Simulation summary

[r2SCAN] Li₂CdSiTe₄ in #121: Voigt–Reuss–Hill shear modulus = 12.49 GPa, VRH Young's modulus = 32.84 GPa, elastic tensor component C11 = 44.12 GPa, elastic tensor component C12 = 28.37 GPa, elastic tensor component C13 = 21.87 GPa, elastic tensor component C33 = 36.44 GPa
[SevenNet-0+D3(BJ) (machine-learned potential)] In2Sb4S8ClF in Cm: Voigt–Reuss–Hill shear modulus = 15.69 GPa, VRH Young's modulus = 40.42 GPa, maximum zone-centre vibrational frequency of the computational cell = 316.8 cm⁻¹, excess enthalpy over a mechanical mixture of C2/m InSb₂S₄F and C2/m InSb₂S₄Cl = 2.474 meV/atom, Poisson's ratio from the Hill-averaged bulk and shear moduli = 0.288
[MACE-MPA-0 (machine-learned potential)] Mg₂TaPt₃ in #123: Voigt–Reuss–Hill shear modulus = 71.49 GPa, VRH Young's modulus = 185.2 GPa, elastic tensor component C11 = 247.6 GPa, elastic tensor component C12 = 88.78 GPa, elastic tensor component C13 = 118.0 GPa, elastic tensor component C33 = 209.2 GPa
[PET-MAD-S 1.6 (machine-learned potential)] Ba2Ca3Ag2 in C2/m (remark: doubtful: it relaxed to a cell whose proportions differ from the given one's by over 8%): Voigt–Reuss–Hill shear modulus = 8.95 GPa, VRH Young's modulus = 23.62 GPa, Poisson's ratio from the Hill-averaged bulk and shear moduli = 0.320, longitudinal wave velocity of the polycrystalline aggregate = 2.971 km s⁻¹, polycrystalline transverse sound velocity = 1.528 km s⁻¹, Debye temperature (elastic) = 151.8 K
[PBEsol] ScAgSnS₄ in #74: Voigt–Reuss–Hill shear modulus = 23.28 GPa, VRH Young's modulus = 63.23 GPa, Poisson's ratio from the Hill-averaged bulk and shear moduli = 0.358, longitudinal wave velocity of the polycrystalline aggregate = 4.901 km s⁻¹, polycrystalline transverse sound velocity = 2.304 km s⁻¹, Debye temperature (elastic) = 277.1 K
[PET-MAD-S 1.6 (machine-learned potential)] ordered Hf₀.₇₅Zr₀.₂₅PdCuIn in #215: Voigt–Reuss–Hill shear modulus = 49.60 GPa, VRH Young's modulus = 132.1 GPa, maximum zone-centre vibrational frequency of the computational cell = 198.5 cm⁻¹, excess enthalpy over a mechanical mixture of F4̄3m ZrPdCuIn and F4̄3m HfPdCuIn = -1.031 meV/atom, Poisson's ratio from the Hill-averaged bulk and shear moduli = 0.332, longitudinal wave velocity of the polycrystalline aggregate = 4.267 km s⁻¹
[Stillinger-Weber (force field)] Cd5HgS5Se in Pm: Voigt–Reuss–Hill shear modulus = 36.55 GPa, VRH Young's modulus = 91.23 GPa, maximum zone-centre vibrational frequency of the computational cell = 375.2 cm⁻¹, excess enthalpy over a mechanical mixture of R3m Cd₆S₅Se and R3m Hg₆S₅Se = 1.163 meV/atom, Poisson's ratio from the Hill-averaged bulk and shear moduli = 0.248, longitudinal wave velocity of the polycrystalline aggregate = 4.466 km s⁻¹
[EAM (force field)] Pt₃Ag₂ in #166: Voigt–Reuss–Hill shear modulus = 53.45 GPa, VRH Young's modulus = 146.6 GPa, elastic tensor component C11 = 331.7 GPa, elastic tensor component C12 = 186.7 GPa, elastic tensor component C13 = 138.0 GPa, elastic tensor component C33 = 201.2 GPa
[PET-MAD-S 1.6 (machine-learned potential)] LaZrSi in #129: Voigt–Reuss–Hill shear modulus = 19.57 GPa, VRH Young's modulus = 52.86 GPa, elastic tensor component C11 = 92.36 GPa, elastic tensor component C12 = 64.64 GPa, elastic tensor component C13 = 37.80 GPa, elastic tensor component C33 = 76.35 GPa
[HSE06+D3] tetragonal H₄NI: Voigt–Reuss–Hill shear modulus = 7.13 GPa, VRH Young's modulus = 17.77 GPa, elastic tensor component C11 = 22.74 GPa, elastic tensor component C12 = 12.38 GPa, elastic tensor component C13 = 4.36 GPa, elastic tensor component C33 = 19.49 GPa
[PET-OMat-S (machine-learned potential)] Au₅Ag₆Cu in #71: Voigt–Reuss–Hill shear modulus = 22.67 GPa, VRH Young's modulus = 63.57 GPa, Poisson's ratio from the Hill-averaged bulk and shear moduli = 0.402, longitudinal wave velocity of the polycrystalline aggregate = 3.202 km s⁻¹, polycrystalline transverse sound velocity = 1.295 km s⁻¹, Debye temperature (elastic) = 168.6 K
[r2SCAN] PbTi₂SnO₆ in #38: Voigt–Reuss–Hill shear modulus = 44.00 GPa, VRH Young's modulus = 110.4 GPa, Poisson's ratio from the Hill-averaged bulk and shear moduli = 0.255, longitudinal wave velocity of the polycrystalline aggregate = 4.563 km s⁻¹, polycrystalline transverse sound velocity = 2.617 km s⁻¹, Debye temperature (elastic) = 364.6 K
[MACE-MPA-0 (machine-learned potential)] ordered Ta₀.₅Nb₀.₅P in #7: Voigt–Reuss–Hill shear modulus = 122.1 GPa, VRH Young's modulus = 307.8 GPa, Poisson's ratio from the Hill-averaged bulk and shear moduli = 0.260, longitudinal wave velocity of the polycrystalline aggregate = 6.473 km s⁻¹, polycrystalline transverse sound velocity = 3.684 km s⁻¹, Debye temperature (elastic) = 489.0 K
[PET-OMAD-S (machine-learned potential)] ordered Ba₀.₈Sr₀.₂Zn in #123: Voigt–Reuss–Hill shear modulus = 17.11 GPa, VRH Young's modulus = 41.65 GPa, elastic tensor component C11 = 43.75 GPa, elastic tensor component C12 = 15.23 GPa, elastic tensor component C13 = 14.68 GPa, elastic tensor component C33 = 44.08 GPa
[SevenNet-l3i5 (machine-learned potential)] Nb₃TiC₂Ge₂ in #156: Voigt–Reuss–Hill shear modulus = 72.06 GPa, VRH Young's modulus = 187.3 GPa, elastic tensor component C11 = 253.5 GPa, elastic tensor component C12 = 112.4 GPa, elastic tensor component C13 = 113.4 GPa, elastic tensor component C33 = 217.6 GPa
[PET-OMAD-S (machine-learned potential)] TiAuZnAl in #10: Voigt–Reuss–Hill shear modulus = 51.80 GPa, VRH Young's modulus = 136.3 GPa, Poisson's ratio from the Hill-averaged bulk and shear moduli = 0.315, longitudinal wave velocity of the polycrystalline aggregate = 4.588 km s⁻¹, polycrystalline transverse sound velocity = 2.383 km s⁻¹, Debye temperature (elastic) = 319.5 K